{"compound": "Hf3ZrSi4O16", "space_group": "P-4m2", "method": "r2SCAN", "volume [Å³/atom]": 10.8}
{"compound": "DySbTe", "space_group": "P4/nmm", "method": "r2SCAN", "volume [Å³/atom]": 28.1}
{"compound": "Sc2WO6", "space_group": "P2_12_12_1", "method": "r2SCAN", "magnetic moment [μB/atom]": 0.00}
{"compound": "Y2Ti3O7S2", "space_group": "Cmc21", "system": "(100) surface", "method": "r2SCAN", "surface energy [J/m2]": 0.33}